Simulation summary

Q: What does optB88-vdW give for the (111) bcc niobium surface (6.6-Å-thick slab) (remark: doubtful: it includes the strain energy of another functional's geometry)?
A: The surface energy σ is 2.6 J/m2.
As measured, Nb (Im-3m) has a mean surface energy of 2.1 J/m² (high temperature, near melting point).

Task: estimate the PET-OMat-S (machine-learned potential) result for the (110) surface of NbMoCr2N2 (P4mm) (4.2 Å film).
Answer: surface energy σ 1.6 J/m2

Task: estimate the PET-OMAD-S (machine-learned potential) result for the (010) GeSe2O6 surface (P21/c) (7.0-Å-thick slab).
Answer: surface energy σ 0.7 J/m2

Q: What does optB86b-vdW give for the (100) beta-tin surface (I41/amd) (17.5-Å-thick slab) (remark: doubtful: it includes the strain energy of another functional's geometry)?
A: The surface energy σ is 0.6 J/m2.
When Sn (I41/amd) is measured, the mean surface energy is 0.685 J/m² (in Sn vapour, wire stretching).

Q: What does SevenNet-0 (machine-learned potential) give for the (010) Li4AlTaO6 surface (Amm2) (5.2-Å-thick slab)?
A: The surface energy σ is 0.5 J/m2.

Q: What does PBEsol give for a (100)-oriented surface of rubidium aluminate (RbAlO2) (Pna21) (8.5-Å-thick slab) (remark: doubtful: it includes the strain energy of another functional's geometry)?
A: The surface energy σ is 0.8 J/m2.

Task: estimate the LAK result for the (010) surface of Sr3P4 (Fdd2) (12.9 Å film) (remark: doubtful: it includes the strain energy of another functional's geometry).
Answer: surface energy σ 0.6 J/m2

Task: estimate the PET-OMat-S+D3(BJ) (machine-learned potential) result for a (11-20)-oriented surface of zinc germanium nitride (ZnGeN2) (R3m) (4.8-Å-thick slab).
Answer: surface energy σ 1.6 J/m2